Ba5Sn2Bi5 (space group C2/m) / r²SCAN+rVV10 / average Bader volume per Ba atom: 31.0 Å^3 / average Bader volume per Sn atom: 35.3 Å^3 / average Bader volume per Bi atom: 49.0 Å^3
AgCuCrF6 (space group C2/c) / r²SCAN+U / average Bader volume per Ag atom: 20.2 Å^3 / average Bader volume per Cu atom: 9.1 Å^3 / average Bader volume per Cr atom: 7.5 Å^3 / average Bader volume per F atom: 14.2 Å^3
Rh2Zn5Ga (space group Pbam, no. 55) / r²SCAN / average Bader volume per Rh atom: 17.4 Å^3 / average Bader volume per Zn atom: 12.4 Å^3 / average Bader volume per Ga atom: 12.5 Å^3
Sc3ZrCo8 (space group R3m, no. 160) / r²SCAN / average Bader volume per Sc atom: 10.6 Å^3 / average Bader volume per Zr atom: 14.1 Å^3 / average Bader volume per Co atom: 14.8 Å^3
CeRh4B4 (space group P4_2/nmc, no. 137) / r²SCAN / average Bader volume per Ce atom: 16.9 Å^3 / average Bader volume per Rh atom: 14.6 Å^3 / average Bader volume per B atom: 7.8 Å^3
CuCoAlSe4 (space group P4_122, no. 91) / r²SCAN / average Bader volume per Cu atom: 14.8 Å^3 / average Bader volume per Co atom: 10.4 Å^3 / average Bader volume per Al atom: 5.4 Å^3 / average Bader volume per Se atom: 25.6 Å^3
UI2Cl (space group Cmcm, no. 63) / r²SCAN+rVV10 / average Bader volume per U atom: 22.4 Å^3 / average Bader volume per I atom: 43.0 Å^3 / average Bader volume per Cl atom: 31.3 Å^3
Zr2MoAl (space group P4/mmm, no. 123) / r²SCAN / average Bader volume per Zr atom: 15.9 Å^3 / average Bader volume per Mo atom: 23.1 Å^3 / average Bader volume per Al atom: 21.4 Å^3